Formula, System, Theory, "d_min(S–Ge), q = -2 [Å]", "S displacement from the ideal lattice site, charge state -2 [Å]"
germanium-I, sulfur at a substitutional site, DD-RSH-CAM, 2.27, 1.59